formula, system, theory, remark, result
amorphous In-Ga oxide (In:Ga = 2:1), "O atom (bonded to 1 In and 2 Ga; 2.72 Å from the defect) at interstitial H (charge -1; as H on metal; nearest metals Ga at 1.5 Å, In at 2.5 Å, Ga at 2.6 Å, Ga at 3.1 Å and In at 3.4 Å)", r²SCAN, "such values missed their lab check; a learned potential made the glass; usually not the lowest form at this charge; includes a lasting rearrangement of the glass; the sign means little, as η is near 1", quadrupole coupling C_Q of ¹⁷O -4.19 MHz; field-gradient asymmetry η 0.92
In-Zn-O in the amorphous phase (In:Zn at. ratio 2:1), "O atom (bonded to 4 In; 3.79 Å from the defect) at interstitial H (charge -1; as H on metal; nearest metals In at 1.8 Å, In at 2.1 Å, In at 2.4 Å, Zn at 3.0 Å and Zn at 3.1 Å)", HSE06 on r2SCAN geometries, such values missed their lab check; a learned potential made the glass; usually not the lowest form at this charge, quadrupole coupling C_Q of ¹⁷O 1.95 MHz
a-InGaZnO (In:Ga:Zn = 1:2:1), "O atom (bonded to 1 Ga and 2 Zn; 3.53 Å from the defect) at an O vacancy (charge +2; the missing O was bonded to 1 In, 1 Ga and 1 Zn; nearest metals Ga at 1.9 Å, Zn at 2.1 Å, In at 3.0 Å, In at 3.1 Å and In at 3.4 Å)", LAK on r2SCAN geometries, such values missed their lab check; a learned potential made the glass; the structure isn't a minimum in HSE06; includes a lasting rearrangement of the glass, quadrupole coupling C_Q of ¹⁷O 5.00 MHz
a-InGaZnO (In:Ga:Zn = 1:3:6), "O atom (bonded to 4 Zn; 2.50 Å from the defect) at interstitial H (charge -1; as H on metal; nearest metals Zn at 1.6 Å, Zn at 1.7 Å, Zn at 2.8 Å, Zn at 2.8 Å and Ga at 2.9 Å)", r²SCAN, "such values missed their lab check; a learned potential made the glass; usually not the lowest form at this charge; includes a lasting rearrangement of the glass; the sign means little, as η is near 1", quadrupole coupling C_Q of ¹⁷O -1.85 MHz; field-gradient asymmetry η 0.94
a-InGaZnO (In:Ga:Zn = 2:3:1), "O atom (bonded to 1 In and 2 Ga; 2.71 Å from the defect) at interstitial H (charge +1; as a hydroxyl; nearest metals Ga at 2.4 Å, Ga at 2.6 Å, In at 2.7 Å, Ga at 2.8 Å and Ga at 3.0 Å)", HSE06 on r2SCAN geometries, such values missed their lab check; a learned potential made the glass, quadrupole coupling C_Q of ¹⁷O 4.15 MHz
low-density amorphous structure of InGaZnO4 at 5.24 grams per cubic centimetre, "O atom (bonded to 2 In and 1 Zn; 2.94 Å from the defect) at an O vacancy holding two H (charge 0; as two H on metals; the missing O was bonded to 1 In, 1 Ga and 1 Zn; nearest metals Ga at 1.7 Å, Zn at 2.0 Å, In at 2.6 Å, Zn at 3.0 Å and In at 3.6 Å)", r²SCAN, "such values missed their lab check; a learned potential made the glass; includes a lasting rearrangement of the glass; the sign means little, as η is near 1", quadrupole coupling C_Q of ¹⁷O -5.98 MHz; field-gradient asymmetry η 0.93
amorphous In2O3, "O atom (bonded to 3 In at 2.08 to 2.23 Å), defect-free, quenched sample 7", r²SCAN, such values missed their lab check; a learned potential made the glass, quadrupole coupling C_Q of ¹⁷O -3.48 MHz; field-gradient asymmetry η 0.55
amorphous Ga2O3, "O atom (bonded to 3 Ga; 3.75 Å from the defect) at an O vacancy (charge 0; the missing O was bonded to 3 Ga; nearest metals Ga at 1.4 Å, Ga at 1.5 Å, Ga at 2.3 Å, Ga at 3.3 Å and Ga at 3.3 Å)", HSE06 on r2SCAN geometries, such values missed their lab check; a learned potential made the glass, quadrupole coupling C_Q of ¹⁷O 4.26 MHz
amorphous In-Ga-Zn oxide (In:Ga:Zn = 2:1:1), "O atom (bonded to 3 In and 1 Ga; 3.38 Å from the defect) at an O vacancy holding one H (charge +1; as H on metal; the missing O was bonded to 1 In, 2 Ga and 1 Zn; nearest metals Ga at 1.8 Å, Zn at 1.8 Å, In at 2.2 Å, Ga at 2.9 Å and In at 3.7 Å)", LAK on r2SCAN geometries, "such values missed their lab check; a learned potential made the glass; the sign means little, as η is near 1", quadrupole coupling C_Q of ¹⁷O -3.63 MHz
In-Zn-O in the amorphous phase (In:Zn at. ratio 1:1), "O atom (bonded to 4 In; 2.53 Å from the defect) at interstitial H (charge -1; as H on metal; nearest metals In at 1.9 Å, In at 2.0 Å, In at 2.6 Å, In at 3.2 Å and In at 3.5 Å)", r²SCAN, "such values missed their lab check; a learned potential made the glass; usually not the lowest form at this charge; the sign means little, as η is near 1", quadrupole coupling C_Q of ¹⁷O 2.11 MHz; field-gradient asymmetry η 0.97
amorphous In-Ga-Zn oxide (In:Ga:Zn = 10:1:1), "O atom (of a hydroxyl; neighbours In at 2.25 Å (which has 6 O), In at 2.27 Å (6 O), In at 2.28 Å (6 O); H at 0.983 Å; 0.98 Å from the defect) at interstitial H (charge +1; as a hydroxyl; nearest metals In at 2.8 Å, In at 2.9 Å, In at 2.9 Å, In at 3.0 Å and In at 3.0 Å)", r²SCAN, such values missed their lab check; a learned potential made the glass; includes a lasting rearrangement of the glass, quadrupole coupling C_Q of ¹⁷O -5.28 MHz; field-gradient asymmetry η 0.14
a-InGaZnO (In:Ga:Zn = 5:1:3), "O atom (bonded to 3 In and 1 Zn; 3.21 Å from the defect) at interstitial H (charge +1; as a hydroxyl; nearest metals In at 2.5 Å, In at 2.6 Å, Zn at 2.6 Å, In at 2.7 Å and Zn at 2.7 Å)", r²SCAN, such values missed their lab check; a learned potential made the glass, quadrupole coupling C_Q of ¹⁷O 1.93 MHz; field-gradient asymmetry η 0.56
Ga-Zn-O in the amorphous phase (Ga:Zn at. ratio 5:1), "O atom (bonded to 3 Ga at 1.83 to 1.94 Å), defect-free, quenched sample 4", HSE06 on r2SCAN geometries, "such values missed their lab check; a learned potential made the glass; the sign means little, as η is near 1", quadrupole coupling C_Q of ¹⁷O 4.99 MHz
Ga-Zn-O in the amorphous phase (Ga:Zn at. ratio 2:1), "O atom (bonded to 3 Ga at 1.84 to 2.10 Å), defect-free, quenched sample 8", HSE06 on r2SCAN geometries, such values missed their lab check; a learned potential made the glass, quadrupole coupling C_Q of ¹⁷O 5.00 MHz
amorphous In-Ga oxide (In:Ga = 1:5), "O atom (bonded to 1 In and 2 Ga; 2.66 Å from the defect) at an O vacancy with one H 4.1 Å away (charge +1; as H on metal; the missing O was bonded to 3 Ga; the metals nearest to the vacant site are Ga at 2.2 Å, Ga at 2.6 Å, Ga at 2.9 Å, Ga at 3.1 Å and Ga at 3.1 Å)", HSE06 on r2SCAN geometries, such values missed their lab check; a learned potential made the glass, quadrupole coupling C_Q of ¹⁷O -4.03 MHz
amorphous In-Ga-Zn oxide (In:Ga:Zn = 4:1:1), "O atom (bonded to 4 In; to 3 In without the defect; 3.01 Å from the defect) at an O vacancy holding one H (charge +1; as H on metal; the missing O was bonded to 4 In; nearest metals In at 2.1 Å, In at 2.2 Å, In at 2.3 Å, In at 2.8 Å and In at 3.8 Å)", LAK on r2SCAN geometries, such values missed their lab check; a learned potential made the glass, quadrupole coupling C_Q of ¹⁷O 2.63 MHz
amorphous In-Ga-Zn oxide (In:Ga:Zn = 1:4:1), "O atom (bonded to 1 In, 1 Ga and 1 Zn; 3.92 Å from the defect) at an O vacancy (charge 0; the missing O was bonded to 1 In, 1 Ga and 1 Zn; nearest metals In at 2.3 Å, Zn at 2.3 Å, Ga at 2.6 Å, Ga at 2.6 Å and Zn at 3.2 Å)", LAK on r2SCAN geometries, such values missed their lab check; a learned potential made the glass; it may ionize in a larger cell; includes a lasting rearrangement of the glass, quadrupole coupling C_Q of ¹⁷O -4.54 MHz
amorphous Ga-Zn oxide (Ga:Zn = 1:1), "O atom (bonded to 2 Ga and 1 Zn; 2.81 Å from the defect) at interstitial H (charge -1; as H on metal; nearest metals Ga at 1.6 Å, Zn at 1.7 Å, Zn at 2.7 Å, Ga at 2.7 Å and Ga at 3.2 Å)", HSE06 on r2SCAN geometries, such values missed their lab check; a learned potential made the glass; usually not the lowest form at this charge; includes a lasting rearrangement of the glass, quadrupole coupling C_Q of ¹⁷O 6.05 MHz
a-InGaZnO (In:Ga:Zn = 3:2:1), "O atom (bonded to 1 In, 1 Ga and 2 Zn; to 1 Ga and 2 Zn without the defect; 3.84 Å from the defect) at interstitial H (charge +1; as a hydroxyl; nearest metals Ga at 2.4 Å, Zn at 2.4 Å, Zn at 2.6 Å, In at 2.6 Å and In at 2.7 Å)", LAK on r2SCAN geometries, such values missed their lab check; a learned potential made the glass, quadrupole coupling C_Q of ¹⁷O -3.66 MHz
In-Ga-O in the amorphous phase (In:Ga at. ratio 3:1), "O atom (bonded to 2 In and 2 Ga at 1.89 to 2.32 Å), defect-free, quenched sample 6", r²SCAN, "such values missed their lab check; a learned potential made the glass; the sign means little, as η is near 1", quadrupole coupling C_Q of ¹⁷O -2.23 MHz; field-gradient asymmetry η 0.92
In-Zn-O in the amorphous phase (In:Zn at. ratio 1:3), "O atom (bonded to 3 In and 1 Zn; 3.82 Å from the defect) at an O vacancy holding one H (charge -1; as H on metal; the missing O was bonded to 1 In and 3 Zn; nearest metals Zn at 1.9 Å, Zn at 2.0 Å, Zn at 2.1 Å, In at 2.2 Å and Zn at 3.1 Å)", HSE06 on r2SCAN geometries, "such values missed their lab check; a learned potential made the glass; it may ionize in a larger cell; metals trap two of the electrons, and in HSE06 such forms are almost never as stable as charge +1", quadrupole coupling C_Q of ¹⁷O 2.48 MHz
a-InGaZnO (In:Ga:Zn = 3:1:1), "O atom (bonded to 3 In and 1 Zn; 2.63 Å from the defect) at an O vacancy holding two H (charge +2; as one H on metal and a hydroxyl; the missing O was bonded to 4 In; nearest metals In at 2.1 Å, In at 2.5 Å, In at 2.6 Å, In at 3.1 Å and In at 3.7 Å)", r²SCAN, such values missed their lab check; a learned potential made the glass, quadrupole coupling C_Q of ¹⁷O 2.41 MHz; field-gradient asymmetry η 0.62
amorphous In-Ga-Zn oxide (In:Ga:Zn = 1:1:2), "O atom (bonded to 2 In and 2 Zn; to 2 In and 1 Zn without the defect; 3.96 Å from the defect) at an O vacancy holding two H (charge +2; as one H on metal and a hydroxyl; the missing O was bonded to 2 In and 2 Zn; nearest metals Zn at 1.9 Å, In at 2.2 Å, In at 2.5 Å, Zn at 2.6 Å and Ga at 3.3 Å)", HSE06 on r2SCAN geometries, such values missed their lab check; a learned potential made the glass, quadrupole coupling C_Q of ¹⁷O 2.17 MHz
In-Ga-O in the amorphous phase (In:Ga at. ratio 1:1), "O atom (neighbours Ga at 1.87 Å (which has 4 O), Ga at 1.99 Å (5 O), In at 2.06 Å (4 O); 3.91 Å from the defect) at an O vacancy (charge 0; the missing O was bonded to 3 Ga; nearest metals Ga at 1.4 Å, Ga at 1.9 Å, Ga at 2.3 Å, In at 3.4 Å and Ga at 3.7 Å)", r²SCAN, such values missed their lab check; a learned potential made the glass, quadrupole coupling C_Q of ¹⁷O 5.28 MHz; field-gradient asymmetry η 0.36